{"formula": "Mn3Fe2Co2", "sg": "Fmmm", "case": "+2.4% uniaxial strain along [001], other dimensions held", "xc": "PET-OMat-S (machine-learned potential)", "strain-induced change in total energy [meV/atom]": 6.123, "uniaxial stress (tension positive) [GPa]": 7.065}
{"formula": "ZnNiC₄N₄", "sg": "P4₂/mcm", "xc": "PBEsol+DMFT", "largest lasting magnetic moment of any d shell in the paramagnetic regime [Bohr magnetons]": 0.009, "highest instantaneous on-site magnetic moment of the d electrons [Bohr magnetons]": 0.914}
{"formula": "LaMnSbO6", "sg": "P312", "case": "+2% biaxial strain in the (0001) plane", "xc": "PBEsol+U", "largest on-site spin moment [Bohr magnetons]": 3.081}
{"formula": "Co2NiIn2", "sg": "R3m", "xc": "HSE12", "volume per atom [Å^3/atom]": 16}